Compound & Case & Theory & Computed energy gap of the paramagnetic state from dynamical mean-field theory [eV] & Largest long-lived local moment of the paramagnet along a single axis from dynamical mean-field theory [Bohr magnetons] & Largest instantaneous local magnetic moment along one axis from DMFT [Bohr magnetons] & measured \\
\hline
bixbyite titanium(III) oxide & double counting: following, bands: pbesol, kelvin: 600 & PBEsol+DMFT at 600 K, paramagnetic & 0.0 & 0.95 & 1.32 & Ti2O3 (corundum): band gap 0.1 eV (approximate, low-temperature semiconducting phase) \\